Calculated properties

[HSE06] monoclinic hafnium oxide, pair made of a Sn-for-Hf substitution and a C-for-O substitution, charge +1, spin 1/2, on the O site with 3 Hf at a mean 2.08 Å, about C1 symmetry, nucleus: Sn with 5 O at 2.06 to 2.19 Å and 1 C at 2.14 Å, part of the defect, 2.14 Å from the atom with the most spin (remark: this charge is never the stable one): N↑ − N↓ in the atom's Voronoi cell = -0.007 electrons, s-orbital spin population in the atom's PAW sphere = -0.015 electrons, integrated p spin density inside the atomic PAW sphere = -0.005 electrons, Nd↑ − Nd↓ in the atom's PAW sphere = 0.004 electrons, f-orbital spin population in the atom's PAW sphere = 0.003 electrons
[HSE06] HfSiO4 (I41/amd), Mn on Hf's site, charge -2, spin 5/2, about D2d symmetry, nucleus: Si with 4 O at 1.60 to 1.64 Å, 3.61 Å from the atom with the most spin, mean of 4 alike: N↑ − N↓ in the atom's Voronoi cell = 0.004 electrons, s-orbital spin population in the atom's PAW sphere = 0.001 electrons, integrated p spin density inside the atomic PAW sphere = 0.002 electrons, Nd↑ − Nd↓ in the atom's PAW sphere = 0.001 electrons
[HSE06] monoclinic ZrO2 (P21/c), Ge on Zr's site next to Nb on Zr's site, charge 0, spin 1/2, about C1 symmetry, nucleus: Zr with 7 O at 2.05 to 2.28 Å, 3.65 Å from the atom with the most spin (remark: this charge is never the stable one): N↑ − N↓ in the atom's Voronoi cell = 0.011 electrons, s-orbital spin population in the atom's PAW sphere = 0.002 electrons, integrated p spin density inside the atomic PAW sphere = 0.001 electrons, Nd↑ − Nd↓ in the atom's PAW sphere = 0.009 electrons
[HSE06] diamond cubic silicon (Fd-3m), pair made of a substitutional Se dopant and a substitutional Pt dopant, charge 0, spin 1, about C3v symmetry, nucleus: Se with 3 Si at 2.42 Å and 1 Pt at 2.50 Å, part of the defect, 2.5 Å from the atom with the most spin (remark: the ground state is unsure; sensitive to the k-mesh): N↑ − N↓ in the atom's Voronoi cell = 0.036 electrons, s-orbital spin population in the atom's PAW sphere = -0.002 electrons, integrated p spin density inside the atomic PAW sphere = -0.013 electrons, Nd↑ − Nd↓ in the atom's PAW sphere = 0.011 electrons